Calculated properties

monoclinic Mo₃WVTi (No. 11); r2SCAN meta-GGA; CIE 1976 lightness 81; a* coordinate in CIELAB color space 0.00; CIELAB b* 2; chroma (C*ab) 2